We ran r²SCAN on SrAg2In (P6_3/mmc) and found that its colour CIELAB (L*) is 76, its colour CIELAB (a*) is 3, its colour CIELAB (b*) is -3 and its colour CIELAB (C*) is 4.